According to r2SCAN, Si substituting for Bi in Ba3BiO [R-3m] (1 in 7) has an energy of substitution of 1.6 eV.
At the optPBE-vdW level, Zr_Sc (6-fold site) in Cl12Sc7 [No. 148] (1/14 substitution) (remark: doubtful: it includes the strain energy of another functional's geometry) shows an energy of substitution of 1.4 eV.